Simulation summary

* Ti2NbAl3 (Cmmm): r²SCAN length of lattice vector a 3.978 Å, b-axis lattice constant 11.94 Å, unit-cell parameter c 4.093 Å, volumetric mass density 4.605 g/cm3, mean nearest-neighbour (NN) spacing 2.807 Å, closest atom–atom distance 2.786 Å
* orthorhombic MoW$_2$Pt$_6$Cu$_3$ (Cmmm, No. 65): GGA-PBEsol incompressibility 256 GPa
* orthorhombic Ba$_2$MgAsSb (Cmc2$_1$, No. 36), (100) surface, 4.7 Å film: GGA-PBEsol surface energy σ 0.56 J m-2
* monoclinic CoFCl (P2$_1$/m, No. 11), isolated sheet, 1 layer: PBEsol+SOC total magnetic moment per atom 1.00 μ_B/atom